Calculated properties

We ran PET-OMat-S (machine-learned potential) on AgCuAu2S8 (P2, no. 3) and found that its energy of formation is -0.02 eV/atom.

We ran SevenNet-l3i5 (machine-learned potential) on InAl3Sc8Se4 (R-3m, no. 166) and found that its energy of formation is -0.92 eV/atom.

When Ir4Ta2ScYSbP3 (Pm, no. 6) is calculated with hybrid DFT (HSE06), the energy of formation is -0.94 eV/atom.

We ran PET-OMat-S (machine-learned potential) on ordered Cs0.25Rb0.75Au (R-3m, no. 166) and found that its energy of formation is -0.30 eV/atom.